First-principles data

[PBEsol on r2SCAN geometries] Mg (P63/mmc), shear displacement of 1/3[1-100] across the (0001) slip plane (remark: not checked against measurements): γus (normal relaxation only) = 95.3 mJ/m², generalised stacking fault energy at complete slip, with relaxation restricted to the normal direction = 36.6 mJ/m²
[r2SCAN + T-matrix and Boltzmann transport] AlN, La substitutional on Al (La_Al), charge state 0, defect concentration 1×10²⁰ cm⁻³, orientational average (remark: this method missed its lab check): κL (300 K, boundary MFP 20 nm) = 27.7 W/m-K, κL (300 K, boundary MFP 100 nm) = 54.7 W/m-K, κL (300 K, boundary MFP 1000 nm) = 78.2 W/m-K
[scalar-relativistic PBE0] an isolated pair of neutral He and O atoms, lowest electronic state found, head-on collision, by centre-of-mass energy (remark: not checked against measurements): minimum internuclear distance at a collision energy of 1 eV = 1.502 Å, minimum internuclear distance at a collision energy of 3 eV = 0.952 Å, minimum internuclear distance at a collision energy of 10 eV = 0.679 Å, minimum internuclear distance at a collision energy of 30 eV = 0.525 Å, minimum internuclear distance at a collision energy of 100 eV = 0.3703 Å, minimum internuclear distance at a collision energy of 300 eV = 0.2402 Å
[LAK ΔSCF on r2SCAN geometries] a-In–Ga–Zn–O with cation ratio In:Ga:Zn = 1:2:1, Zn atom (neighbours O at 1.91, 1.95 and 2.00 Å; H at 1.70 Å; nearest metal Ga at 2.85 Å; 1.7 Å from the defect) at an O vacancy holding one H (charge +1; as H on metal; the missing O was bonded to 1 Ga and 3 Zn; nearest metals Zn at 1.7 Å, Zn at 1.9 Å, Zn at 2.1 Å, Ga at 2.7 Å and In at 3.5 Å) (remark: not checked against measurements; a learned potential made the glass; without the cell's charged background, about 0.2 eV higher per unit of positive charge): Zn 2p chemical shift in binding energy, referenced to the average of all Zn sites in the defect-free film = 0.30 eV
[HSE06] monoclinic HfO2 (P21/c), Fe at an interstitial site (Fe_i), charge 0, spin 1, about C1 symmetry, nucleus: O with 4 Hf at 2.16 to 2.32 Å and 1 Fe at 2.41 Å, 2.41 Å from the atom with the most spin: Fermi contact hyperfine coupling a_iso of ¹⁷O = -15.0 MHz, ¹⁷O dipolar hyperfine coupling T (A∥ = a_iso + 2T) = -3.20 MHz, spin-up minus spin-down electron count in the atom's Voronoi cell = 0.028 electrons, integrated s spin density inside the atomic PAW sphere = 0.003 electrons, spin-up minus spin-down p occupation in the atom's PAW sphere = 0.027 electrons
[r2SCAN+rVV10//rev-vdW-DF2] Cp adlayer on Al-terminated Al3Ti(110), 1.4 nm² of surface per periodic cell (remark: not checked against measurements; the surface itself rearranges; a forced packing, past saturation): adsorbate formation energy averaged over the layer, 6.4 nm⁻², with chemical potentials set by CH4(g) and H2(g) = 7.42 eV
[ωB97M-V//ωB97X-D3(BJ)] gas-phase dissociative ionization e⁻ + HMe-amd → Me-amd + H⁺ + 2 e⁻, parent molecule: N,N'-dimethylacetamidine: minimum energy thermochemically required for the reaction at 0 K = 17.48 eV
[scalar-relativistic Hartree-Fock] single gas-phase pair of neutral Mn and Sr atoms, lowest electronic state found, relative to the separated-atom limit (remark: not checked against measurements): interatomic potential energy U(r) at r = 2 Å = 6.372 eV, interatomic potential energy U(r) at r = 2.2 Å = 4.156 eV, interatomic potential energy U(r) at r = 2.4 Å = 2.804 eV, interatomic potential energy U(r) at r = 2.6 Å = 1.934 eV, interatomic potential energy U(r) at r = 2.8 Å = 1.252 eV, interatomic potential energy U(r) at r = 3 Å = 0.844 eV
[ωB97M-V/SMD//B3LYP-D4 with no outer waters] aqueous conversion of [Co(C6H4O2)(OH)(H2O)]⁻ (distorted tetrahedral, quartet, ligand bound by 2 phenolic O) to [Co(C6H5O2)(OH)2(H2O)]⁻ (tetrahedral, quartet, ligand bound by 1 phenolic O, protonated at phenolic O), balanced by liquid water; ligand, in any protonation state: catecholate (remark: not checked against measurements): standard ΔG at 25 °C = 30.6 kJ mol⁻¹
[ωB97M-V/SMD//B3LYP-D4] Si(SiH3)3-Br in aqueous solution, reactant, before attack at the bond written as a dash: Wiberg index of the scissile Si–Br bond to the leaving group = 0.86, IAO partial charge of the central Si = 0.14 e, q_IAO(leaving Br) = -0.32 e, highest occupied MO energy = -9.547 eV, E(LUMO) (may correspond to a diffuse state) = 0.407 eV
[harmonic transition-state theory on RPBE//rev-vdW-DF2] elementary step CH2CHCHCH* + * → CHCHCHCH* + H* on tetragonal MoSi2(112) with Si termination (remark: the surface itself rearranges): log10 of the forward rate constant in s⁻¹ at 200 °C = -3.2, log10 of the forward rate constant in s⁻¹ at 300 °C = -0.4, log10 of the forward rate constant in s⁻¹ at 400 °C = 1.6, lg(k_rev/s⁻¹) at 300 °C, site-normalised, unit coverages = 2.0
[LAK on r2SCAN geometries] glassy InGaZnO4, O atom (bonded to 2 In, 1 Ga and 1 Zn; 3.07 Å from the defect) at an O vacancy holding two H (charge +2; as one H on metal and a hydroxyl; the missing O was bonded to 1 In, 1 Ga and 1 Zn; nearest metals Zn at 1.9 Å, Ga at 2.0 Å, In at 2.5 Å, Ga at 2.7 Å and Ga at 3.1 Å) (remark: such values missed their lab check; a learned potential made the glass): electric quadrupole coupling constant C_Q of the O-17 nucleus = -1.89 MHz
[rev-vdW-DF2//r2SCAN+rVV10] OH-terminated a-SiO2 with 2.8 HCl/nm² adsorbed (rearranged structure), simulation cell with a 1.45 nm² cross-section parallel to the surface (remark: a rebuilt layer, which a real surface needn't reach; one patch of a glass that a learned potential made): surface-modification-induced change in vacuum level relative to the electrostatic potential at the slab center = 0.70 eV
[transition-state theory on r2SCAN+rVV10] clean Cu(111), reaction [C4H10O3P]* + MoCl5 → Cl* + [C4H10O3P]MoCl4* at a full inhibitor layer of butylphosphonic acid (bound by BuPO3H2 → PC4H10O3* + ½ H2; 5.4 per nm²), less one molecule per cell,, surface cell area 1.48 nm², p = 10 Pa (remark: not checked against measurements; each molecule is taken to wait as the bound ion; from a constrained structure, not a true saddle; the adsorbed precursor is ionized, so this holds only at about one per cell; the reference layer relaxed to a lower form; the top may be a constrained point on the way into the layer; with estimated vibrations): log10(ν / s⁻¹) of the reaction out of the adsorbed state at 400 °C = 12.7, common logarithm of the forward reaction rate coefficient (per second, from the adsorbed state) at 400 °C = 3.5
[r2SCAN] zincblende Ga0.75Sc0.25N with 50% Al cation substitution, 0 GPa, Al24Sc12Ga12N48 quasirandom supercell, single configuration (remark: not checked against measurements): energy difference from the wurtzite phase, E − E_wurtzite = 75.6 meV per formula unit
[transition-state theory on HSE06-D3(BJ)//r2SCAN+rVV10] amorphous TiO2 with 4.1 OH per nm², reaction C4H12NOSi* + H* → C4H13NOSi at a full inhibitor layer of bis(dimethylamino)dimethylsilane (bound by SiMe2(NMe2)2 + H* → SiC4H12N* + C2H7N; 2.0 per nm²), 1.46 nm² cell (remark: r2SCAN+rVV10 missed its lab check on layers' densities and losses; a higher saddle may lie on the way; one patch of a glass that a learned potential made; the loss may only thin the layer): lg(r_net / s⁻¹) per site, competing pathways excluded, T = 150 °C = 1.6, lg(r_net / s⁻¹) per site, competing pathways excluded, T = 250 °C = 4.5, lg(r_net / s⁻¹) per site, competing pathways excluded, T = 350 °C = 5.8, lg(r_net / s⁻¹) per site, competing pathways excluded, T = 450 °C = 6.6
[DD-RSH-CAM] 2H-WSe2 (P63/mmc), Ru at an interstitial site (Ru_i) (remark: a lower state may be missing; this method missed its lab check on levels): zero-phonon line (ZPL) for electron capture at q = +1 = 0.78 eV, reorganization energy for electron capture by the q = +1 defect = 0.11 eV, mean energy of the phonons coupled to electron capture by a center of charge +1 = 24 meV, lower bound on the Huang–Rhys factor S for electron capture in charge state +1 = 4.7, classical electron capture barrier ΔEb (initial charge +1) = 1.00 eV, luminescence peak if a centre of charge +1 captures an electron radiatively = 0.67 eV
[rev-vdW-DF2] CH3NC(CH3)NCH on Al/Ni-terminated NiAl(110): closest C(ads)–Ni(surf) contact = 1.94 Å, closest C(ads)–Al(surf) contact = 2.31 Å, closest N(ads)–Al(surf) contact = 1.98 Å, closest N(ads)–Ni(surf) contact = 2.00 Å, longest C–N bond in the adsorbed species = 1.46 Å, C–C bond length in the adsorbate = 1.49 Å
[r2SCAN molecular dynamics] clean Si(100)-p(2×2) asymmetric-dimer surface after addition of 10.2 Cl/nm², one impact of a neutral 25 eV Ar atom, target at 0 K, bombarded at normal incidence, line of incidence 1.95 Å from Cl (1.1 Å below the surface) and 1.75 Å from Si (4.3 Å below), depth zero at the highest host atom, negative on the vacuum side (remark: one trajectory, not a mean): slab KE at t = 39.2 fs = 3.39 eV, slab KE at t = 46.1 fs = 3.90 eV, slab KE at t = 68.2 fs = 6.43 eV, slab KE at t = 76.8 fs = 9.10 eV, slab KE at t = 233.4 fs = 8.51 eV, slab KE at t = 380.4 fs = 8.19 eV
[HSE06 on r2SCAN geometries] TaLiO3 (R3c), LiNbO3 prototype, [2-1-10] compression, all other stresses zero (remark: on a coarse k-mesh that may miss the band edges): Eg at σ_max(r2SCAN) = 4.84 eV
[r2SCAN+rVV10//rev-vdW-DF2] splitting of adsorbed BO into boron and oxygen adatoms on the nickel-terminated (100) face of delta-phase Ni2Si (axes chosen so that b < a < c) (remark: not checked against measurements): reaction energy with each species adsorbed separately = 1.40 eV
[scalar-relativistic r2SCAN] an isolated pair of neutral K and La atoms, lowest electronic state found, positive if the La end is positive: dipole moment μ at an interatomic distance of 0.25 Å = 1.28 D, dipole moment μ at an interatomic distance of 0.3 Å = 0.79 D, dipole moment μ at an interatomic distance of 0.35 Å = -0.52 D, dipole moment μ at an interatomic distance of 0.4 Å = -3.80 D, dipole moment μ at an interatomic distance of 0.45 Å = -1.33 D, dipole moment μ at an interatomic distance of 0.5 Å = -1.08 D
[r2SCAN] Pca2_1 HfO2:Zr (75% of cation sites) with the dopants placed in successive adjacent cation planes perpendicular to the polar phase's c axis, Zr24Hf8O64 supercell, zero stress: unit-cell parameter a = 5.276 Å, b-axis lattice constant = 5.061 Å, lattice constant c = 5.088 Å
[PBEsol + Boltzmann transport with a constant mean free path] RhLaSi (P213), r2SCAN lattice parameters and atomic positions (remark: the same calculation in r2SCAN missed its lab check): effective carrier density derived from the magnitude of the averaged Hall coefficient at 295 K = 0.582 ×10²² cm⁻³, Hall mobility at 295 K divided by the mean free path in nm = 2.80 cm²/(V s)
[PBEsol] hydroxylated MgO(111), with 13.1 bridging OH per nm², band of the O-H stretch of weakly hydrogen-bonded OH bonded to three Mg and Mo (2 modes per cell) at the reacting site after the step O-H* + MoO2Cl2 → O-MoO2Cl* + HCl, cell covering 0.9 square nanometres (remark: the product may have lower forms): d_avg of the bonds involved in the stretching mode = 0.976 Å
[B2GP-PLYP-D3(BJ)//ωB97X-D3(BJ)] gaseous AlH3(OMe2), name: (dimethyl ether)trihydridoaluminium (remark: not checked against measurements; the ion is at best metastable; a dipole-bound anion wouldn't show in this basis): EA (adiabatic, anion made up of loosely associated fragments) = -0.53 eV
[RPBE//rev-vdW-DF2] elementary step cyclo[C(CH2CH3)(SiH2)CHCHCHCH]* → cyclo[C(CH2CH3)(SiH)CHCHCHCH]* + H* over Si-terminated IrSi(011) (lattice parameters b < a < c) (remark: the saddle has no imaginary mode on a rigid slab): Ea from the adsorbed reactant = 0.04 eV
[rev-vdW-DF2] the reaction MoO(OH)N* → MoO2N* + H* on Mo/N-terminated β-Mo2N(001): O-H bond length in the transition state (breaking bond) = 1.32 Å, magnitude of the imaginary vibrational wavenumber at the saddle point, slab kept rigid = 1378 1/cm, net Bader charge of the adsorbate at the transition state = -1.16 e, ZPE(TS) − ZPE(reactant state) = -0.11 eV
[HSE06] O-site F dopant in amorphous InGaZnO (In/Ga/Zn = 1/4/1), O site, first coordination shell in the undefected structure: 2 Ga (1.83, 1.87 Å) + 1 In (2.25 Å) (remark: a learned potential made the glass; not checked against measurements; one site in one model): (+1/−1) thermodynamic transition level below the conduction band edge = -0.62 eV
[HSE06 on r2SCAN geometries] amorphous In-Ga-Zn oxide (In:Ga:Zn = 3:2:1), O atom (bonded to 3 In and 1 Ga; 3.64 Å from the defect) at an O vacancy (charge 0; the missing O was bonded to 2 In and 2 Ga; nearest metals In at 1.9 Å, Ga at 2.2 Å, In at 2.3 Å, Ga at 2.4 Å and In at 2.9 Å) (remark: such values missed their lab check; a learned potential made the glass; the sign means little, as η is near 1): electric quadrupole coupling constant C_Q of the O-17 nucleus = 3.28 MHz
[a mean-field microkinetic model on rev-vdW-DF2 (worse than guessing on published processes)] AB-type thermal ALD of TiSi (A = TiBr4, B = Si2H6) on Si-terminated TiSi(210) (lattice constants b < c < a), doses: 10 Pa for 2 s then 100 Pa for 10 s, with 5 s purges (remark: this model missed its lab check; no growth of TiSi; that may be false, as this functional puts deposition too far uphill): net Si gain per ALD cycle at a substrate temperature of 400 °C = 0.00 atoms/nm², net Ti gain per ALD cycle at a substrate temperature of 400 °C = 0.00 atoms/nm²
[r2SCAN-D4//ωB97X-D3(BJ)] exchange reaction GaF3(g) + TiCl4(g) → GaClF2(g) + TiCl3F(g) (remark: not checked against measurements): molar reaction enthalpy ΔrH at T = 298 K = -59.2 kJ mol⁻¹